Calculated properties

Task: estimate the r2SCAN+rVV10 result for the etch step (*Si)SiCl3 + HF(g) → *SiH + SiCl3F(g) (HF breaking the last Si-Si back bond) on Si(111) with every top Si atom bearing a single H (cell area 1.15 nm²).
Answer: equilibrium length of the newly formed Si-H bond in the optimized product structure 1.50 Å

Task: estimate the r2SCAN+rVV10 result for the etch step (*NH)(*O)2SiF + H(g) → (*O)2SiHF + *NH• (H• breaking the Si-N back bond, from the Si side; NH in place of one of the site's O neighbours) on α-cristobalite SiO2(101) with 4.9 single silanols per nm² (1.63 nm² cell) (remark: the product is barely a minimum).
Answer: equilibrium length of the newly formed Si-H bond in the optimized product structure 1.47 Å

Q: What does r2SCAN+rVV10 give for the etch step (*N)2SiF2 + H(g) → (*N)SiHF2 + *N• (H• breaking the Si-N back bond, from the Si side; once the site has reacted with 1 HF; the site also has a dative bond to *NH2) on (0001) surface of β-Si3N4 with 6.0 NH2 nm⁻² and 6.0 NH nm⁻² (cell area 1.50 nm²)?
A: The equilibrium length of the newly formed Si-H bond in the optimized product structure is 1.49 Å.

Task: estimate the r2SCAN+rVV10 result for the etch step (*Ge)(*GeF)(*Si)SiF + H(g) → (*Ge)(*Si)SiHF + *GeF• (H• breaking the Si-Ge dimer bond, from the Si side) on Si0.5Ge0.5(100)-(2×1) slab with every dimer atom bonded to a single F (site with one Si atom initially bonded to one F (1.59 Å), one Si (2.36 Å) and two Ge (2.39, 2.47 Å), 1.22 nm² surface cell) (remark: one random arrangement of the alloy).
Answer: equilibrium length of the newly formed Si-H bond in the optimized product structure 1.48 Å